Calculated properties

optB88-vdW//rev-vdW-DF2 predicts that SiCl₂I₂(ads) → SiCl₂I(ads) + I(ads) on Si-terminated NiSi₂(111) (remark: not checked against measurements) has a reaction energy for separately adsorbed reactants and products of -1.25 eV.
transition-state theory on r²SCAN+rVV10 predicts that the reaction O-H* + APTES → O-Si(OEt)2(C3H8N)* + EtOH (APTES = (3-aminopropyl)triethoxysilane) on a-SiO₂ (4.1 OH/nm²) (A = 1.45 nm², P = 10 Pa) (remark: this method missed its lab check on sticking probabilities; a lower path may exist; one patch of a glass that a learned potential made; the slab has a lower form; with estimated vibrations) has an Arrhenius activation energy referenced to the adsorbed state at 250 °C of 1.17 eV, a log10(A / s⁻¹) for the reaction from the adsorbed state at 250 °C of 12.9, a log10 k_fwd (k_fwd in s⁻¹, adsorbed reactant) at 250 °C of 1.6, a log10 of the rate constant of the reverse reaction in s⁻¹ at 250 °C of 6.4 and a log10 of the reactive sticking probability at 250 °C of -4.1.
scalar-relativistic r²SCAN predicts that the F–Se pair (neutral atoms, isolated) (lowest state found, φ defined by V(r) = (Z_1Z_2e²/4πε_0r)φ(r)) (remark: not checked against measurements) has a screening function Φ(R = 1 Å) of 0.00880, a screening function Φ(R = 1.1 Å) of 0.00502, a screening function Φ(R = 1.2 Å) of 0.00254, a screening function Φ(R = 1.3 Å) of 0.000924, a screening function Φ(R = 1.4 Å) of -0.000114 and a screening function Φ(R = 1.5 Å) of -0.000764.
HSE predicts that H_i in the interfacial region of Si₂N₂O on Si(001) (depth of 4.5 Å in amorphous Si₂N₂O from interface 2, 1 N neighbor(s) in charge state +1, 2 Si neighbor(s) in charge state -1) (remark: one site in one model; its depth differs with its charge; this method missed its lab check) has a U_eff (q = 0) of -4.15 eV.
scalar-relativistic r²SCAN gives an isolated pair of neutral Ag and Au atoms (lowest electronic state found, spin-unrestricted) a ⟨S**2⟩ at r = 1.5 Å of 0.00, a ⟨S**2⟩ at r = 1.6 Å of 0.00, a ⟨S**2⟩ at r = 1.8 Å of 0.00, a ⟨S**2⟩ at r = 2 Å of 0.00, a ⟨S**2⟩ at r = 2.2 Å of 0.00 and a ⟨S**2⟩ at r = 2.4 Å of 0.00.
B2GP-PLYP-D3(BJ)//ωB97X-D3(BJ) predicts that gaseous AlOI (name: iodooxoaluminium) (remark: not checked against measurements) has a vertical ionisation energy (VIE) of 9.86 eV, an adiabatic IP of 9.62 eV, an EA_v of 0.90 eV, an adiabatic electron affinity Eea of 1.75 eV and a vertical detachment energy of the anion of 2.49 eV.
r²SCAN + Landauer transport gives the Co-decorated (10-12)[1-210] symmetric tilt grain boundary in hcp Ru (solute in place of Ru, solute density per area 5.84 nm⁻²) (remark: this method missed its lab check on pure metals' clean boundaries; what a magnetic solute adds depends strongly on the functional; the functionals differ on the solute's moment; may not be converged) a ΔRA relative to the clean boundary of -0.058 fΩ m², an areal resistance of 0.486 fΩ m², a mean reflection coefficient for electrons of 45.8 % and a Landauer conductance divided by cross-sectional area of 0.9437 ×10¹⁵ S/m².
PBE0-D3(BJ)/SMD//B3LYP-D4 gives the borosilicate glass (BSG) wet-etch step in which aqueous HF₂⁻ cleaves the B–O bond of the model cluster [B(OH)F₂-OSiH₃]⁻ (3 additional explicit water molecules, 1 M etchant, dissociative pathway) (remark: this method missed its lab check; continuum solvation is poor at so high a charge) a G(reactant complex) − G(separated reactants) at 25 °C of 23.9 kJ/mol, a G_INT − ΣG(isolated reactants) at 25 °C for the bond-broken intermediate with the vacated site unoccupied of 80.3 kJ/mol and a relative Gibbs energy of the post-reaction complex (25 °C, separated reactants as zero) of 13.6 kJ/mol.
r²SCAN-D4/SMD//B3LYP-D4 gives the cleavage of the Ge–S bond by aqueous OH⁻ in the GeH₂(OH)-SGeH₃ cluster model of GeS₂ (associative pathway, 3 additional explicit waters, etchant concentration 1 mol/L) (remark: this method missed its lab check) an effective activation Gibbs energy at 25 °C (maximum rise above the lowest preceding minimum, reactants included) of 43.8 kJ/mol and a common logarithm of the transition-state theory (TST) rate per bond per second in 1 molar etchant at 25 °C of 5.1.
rev-vdW-DF2 gives gaseous ZrC8H24N4, the monomer of Zr2(NMe2)8 (from the crystal with space group C2/c, 2 formula units per primitive cell, hypothetical packing copied from the Hf analogue) a dipole moment of 0.00 D.
transition-state theory on optB88-vdW//r²SCAN+rVV10 gives the reaction N-H* + GeCl4 → N-GeCl3* + HCl on amorphous Si₃N₄ surface with 4.3 NH₂ nm⁻² and 4.3 NH nm⁻² (A = 1.16 nm², P = 10 Pa) (remark: r2SCAN+rVV10 missed its lab check on sticking probabilities; includes a surface proton's move; its edge-sharing tetrahedra may be unusually reactive; one patch of a glass that a learned potential made; the slab has a lower form) an Arrhenius activation energy referenced to the adsorbed state at 250 °C of 0.70 eV and a log10 k_fwd (k_fwd in s⁻¹, adsorbed reactant) at 250 °C of 5.3.
HSE06 on r²SCAN geometries predicts that ZnO (P63mc) with Br on 6.25% of the O sites (2.6×10²¹ cm⁻³) (periodic array of neutral dopants, at the undoped r2SCAN lattice, no spin-orbit coupling) (remark: not checked against measurements) has a ΔE_VBM (doped minus undoped, host cores aligned) of -0.006 eV, an unfolded spectral weight of the valence band maximum of 84 %, a Br-projected weight of the valence-band edge of 1.6 %, a doping-induced conduction band edge shift (aligned at the host cores) of -0.259 eV, a Bloch spectral weight of the CB edge of 92 % and a Br character at the bottom of the conduction band of 1.7 %.
transition-state theory on optB88-vdW//r²SCAN+rVV10 predicts that the reaction C4H10O3P* → C4H10O2P* + O* at a full inhibitor layer of butylphosphonic acid (bound by BuPO3H2 → PC4H10O3* + ½ H2; 5.9 per nm²) on bare Mo(110) surface (1.54 nm² of surface per supercell) (remark: r2SCAN+rVV10 missed its lab check on layers' densities and losses; a structure isn't fully relaxed; other bonds change too) has an Arrhenius parameter Ea for the forward rate constant at 250 °C of 1.44 eV, a log10 k_fwd (k_fwd in s⁻¹) at 250 °C of -0.4 and a log10 of the forward turnover frequency in s⁻¹ at 250 °C, neglecting the reverse reaction of -0.4.
LAK on r²SCAN geometries predicts that an O atom (bonded to 2 In and 2 Zn; 3.88 Å from the defect) at an O vacancy (charge 0; the missing O was bonded to 2 In and 2 Zn; nearest metals Zn at 2.1 Å, In at 2.3 Å, Zn at 2.3 Å, In at 2.5 Å and Zn at 2.9 Å) in amorphous In-Ga-Zn oxide (In:Ga:Zn = 5:1:6) (remark: such values missed their lab check; a learned potential made the glass; it may ionize in a larger cell) has a NQCC C_Q for ¹⁷O of 2.69 MHz.
optB88-vdW//r²SCAN+rVV10 predicts that the reaction HfCl4 → HfCl3* + Cl* at a full inhibitor layer of C6H6 (bound by C6H6 → C6H5* + ½ H2; 2.7 per nm²) on bare W(110) surface (1.48 nm² of surface per supercell) (remark: not checked against measurements; from a constrained structure, not a true saddle; the top may be a constrained point on the way into the layer) has an apparent barrier (transition state vs. separated reactants) of -0.42 eV and a change in transition-state energy due to the inhibitor (inhibited − uninhibited, most favorable site on each) of 2.02 eV.
rev-vdW-DF2//r²SCAN+rVV10 predicts that the reaction O-H* + Ru(EtCp)(NC4H4) → O-Ru(EtCp)* + pyrrole (Ru(EtCp)(NC4H4) = (ethylcyclopentadienyl)(pyrrolyl)ruthenium) on amorphous WO₃ surface bearing 4.1 OH groups per square nanometer, a model of the native oxide on W metal (1.46 nm² of surface per supercell) (remark: not checked against measurements; one patch of a glass that a learned potential made) has an E(adsorbed products) − E(separated reactants) of -1.03 eV, a net reaction energy with reactants and products at infinite separation of -0.22 eV and a reaction energy for desorption of the gaseous product of 0.81 eV.
ωB97M-V/SMD//B3LYP-D4 gives Si–O bond cleavage by aqueous H₂F₃⁻ in the low-k organosilicate cluster model Si(CH₃)₃-OSiH₃ (3 additional explicit water molecules, 1 M etchant, direct pathway without adduct formation) (remark: this method missed its lab check) a G(reactant complex) − G(separated reactants) at 25 °C of 29.6 kJ/mol, a Gibbs energy at 25 °C of the activated complex (formation of Si–F, rupture of Si–O, 2 hydrogen transfers) taking the separated reactants as zero of 76.0 kJ/mol and a relative Gibbs energy of the post-reaction complex (25 °C, separated reactants as zero) of 20.4 kJ/mol.
HSE predicts that a vacancy of S beside a vacancy of S in the same plane in free-standing monolayer MoSSe (Janus 2H) (remark: such values missed their lab check) has a double acceptor level (-2/-1) above Ev of 2.46 eV, a double acceptor level (-2/-1) below Ec of -0.35 eV and a vacuum-aligned ε(-1/-2) of -3.61 eV.
r²SCAN+rVV10 gives the reaction Si-H + H2 → Si-H + H2 of one molecule with one Si-H bond in hydrogenated amorphous silicon nitride (SiN:H) with 20% H (modelled as Si44N62H26) (lowest found in a search over such bonds) (remark: barely checked against measurements; the glass is a bond-switching model; probably about 0.2 eV too low, to judge by coupled cluster on molecules) an E(TS) − E(free molecule) − E(empty glass) of 1.70 eV.
ωB97M-V//ωB97X-D3(BJ) gives the gas-phase electron-impact dissociative ionization GeOF₂ + e⁻ → O⁺ + GeF₂ + 2e⁻ (remark: not checked against measurements) a reaction threshold energy from thermochemistry at 0 K of 16.52 eV.
CCSD(T)//ωB97X-D3(BJ) gives the gas-phase dissociation WO2(OH)2 → WO(OH)2 + O (remark: not checked against measurements) a D_0 of 6.98 eV.
PBEsol on rescaled r²SCAN geometries predicts that O bound to the Sc vacancy in cubic ScAl (No. 221) (O coordinated by 2 Al and 3 Sc, vacancy formation energy included, O from H₂O releasing H₂, removed Sc referenced to elemental Sc) (remark: not checked against measurements; a site further from the vacancy may bind it more) has a solution energy without ZPE correction of -0.72 eV and an energy of dissolution (r2SCAN ZPVE included) of -0.94 eV.
r²SCAN on r²SCAN+rVV10 geometries gives one Ar atom in amorphous SiO₂ with one OH group per six Si atoms (Si₃₆O₇₅H₆ model) (guest in the most stable position of one cell, its centre 3.38 Å from the nearest atom of the empty glass, nearest guest–host pair Ar–O at 3.40 Å) (remark: not checked against measurements; the glass is a bond-switching model) a solution energy (relative to the free gas, negative if bound) of -0.10 eV.
ωB97X-D3(BJ) gives the bimolecular oxidative-addition reaction between IrCl₃(g) and HCl(g) producing IrHCl₄(g) a Cl–H distance in the product (broken bond) of 2.75 Å, a MBO(Cl···H) for the cleaved bond in the product of 0.03, a d(Ir–Cl) of the new bond in the product of 2.27 Å, a Mayer's bond order for the new iridium-chlorine bond in the reaction product of 0.92, a d(Ir–H) of the new bond in the product of 1.53 Å and a Mayer's bond order for the new iridium-hydrogen bond in the reaction product of 0.92.